DFT results

| formula | symmetry | case | functional | computed bandgap [eV] | experimental value |
|---|---|---|---|---|---|
| SiBiSe3 | P-31m, #162 | - | TASK | 1.61 | - |
| 1T-germanium disulfide | P-3m1, #164 | - | DD-RSH-CAM | 1.59 | GeS2 (phase not stated): band gap 3.4 eV |
| LiTiPdTl | F-43m, #216 | keeping the LiTiPdAl lattice | AM05 | 0.73 | - |
| K4IBrCl2F4 | Amm2 | -4.5% biaxial strain in the (001) plane | GAM | 1.91 | - |